crystal	case	method	remark	result
MoSi2	(530) facet, C11b structure, unreconstructed, vicinal to (110)	PBEsol	not checked against measurements	workfunction 4.5 eV
the gas-phase reaction TiBr4 + H2O → TiBr3(OH) + HBr	-	CCSD(T)//PBE0-D3(BJ)	not checked against measurements; the barrier from the reactants' complex may be much higher	ΔH‡ (298 K), one step, relative to separated reactants 49.1 kJ/mol
gaseous SiHMe(OEt)⁻	singlet, anion of: ethoxohydrido(methyl)silicon	ωB97X-D3(BJ)	-	zero-point vibrational energy 3.093 eV
2×1-reconstructed Si(100) slab with both atoms of every dimer singly Cl-terminated	surface Si atom (bonded to Cl and Si, and to 2 O of the adsorbate; 1.3 Å below the adsorbate-free surface's top heavy atom; one of 2 alike) beside reacted RuO4 (split into Ru (on Si) and 4 × O (on Si)), surface concentration Γ = 0.85 nm⁻²	r²SCAN+rVV10	other products may be lower	bond distance R(Si–Cl) 2.02 Å; bonded Si–Si distance 2.40 Å; shortest Si–O bond length to the adsorbate 1.65 Å; longest Si–O(ads) bond length 1.67 Å
TiF4 adsorbed on Al-terminated Al3Ti(110)	-	r²SCAN+rVV10//rev-vdW-DF2	the same calculation in rev-vdW-DF2 missed its lab check on binding energies	harmonic ΔG_ads at 200 °C, 10 Pa -1.33 eV; harmonic ΔG_ads at 300 °C, 10 Pa -1.06 eV; harmonic ΔG_ads at 400 °C, 10 Pa -0.79 eV
(2×2)-O/Ru(0001) (0.25 ML, hcp hollow)	C atom (bonded to 3 H and N; C-N 1.41 Å; one of 2 alike) of intact adsorbed SiMe2(NMe2)2, surface concentration Γ = 0.99 nm⁻²	r²SCAN on r²SCAN+rVV10 geometries	-	initial-state Bader charge of C (no core hole) 0.41 e; C Bader charge (core-hole state, incl. hole charge) -0.73 e; change in adsorbate Bader electron population from the ground state to the core-hole state (overestimates electron transfer) 0.48
wurtzite AlN with zirconium substituted on 6.25% of cation sites and a compensating cation-vacancy concentration of 2.08% of cation sites	(0001) film, -1% biaxial strain, one Al44Zr3N48 SQS	r²SCAN	not checked against measurements	c-axis longitudinal speed of sound under open-circuit conditions 10.37 km s⁻¹
amorphous In-Ga-Zn oxide (In:Ga:Zn = 2:1:2)	Zn atom (bonded to 4 O; 3.49 Å from the defect) at an O vacancy holding one H (charge +1; as H on metal; the missing O was bonded to 2 In and 2 Zn; nearest metals Zn at 1.8 Å, Zn at 1.9 Å, In at 2.2 Å, In at 2.6 Å and Ga at 3.4 Å)	HSE06 on r²SCAN geometries	such values missed their lab check; a learned potential made the glass; the sign means little, as η is near 1	C_Q (e²qQ/h) of ⁶⁷Zn -9.5 MHz
gas-phase reaction Hf(CH3O)(MeCp)2(CH3) + SiH3OH → Hf(OSiH3)(CH3O)(MeCp)2 + CH4	second reactant: a molecular model of a lone silanol, in its smallest model; surface modeled: silica	PW6B95-D3(BJ)//ωB97X-D3(BJ)	not checked against measurements	ΔH_rxn at 298 K -182.7 kJ/mol
amorphous Al3O3N	one He atom, at one cell's lowest site, centred 2.18 Å from the nearest atom of the undisturbed glass, closest contact He to Al 2.20 Å, at rest	r²SCAN+rVV10	a learned potential made the glass	helium partial charge from Bader analysis -0.04 e; largest shift in position of a host atom 0.10 Å; host strain energy 0.03 eV
gas-phase PH3⁺ formation via e⁻ + NiCl2(PH3) → NiCl2 + PH3⁺ + 2e⁻	-	PBE0-D3(BJ)//ωB97X-D3(BJ)	not checked against measurements	0 K thermochemical limit for the reaction 10.58 eV
a (111) superlattice of rock-salt MgO and BeO	5 and 1 cation planes in turn, stress-free, space group C2/m	HSE06 on r²SCAN+rVV10 geometries	not checked against measurements	theoretical energy gap 6.8 eV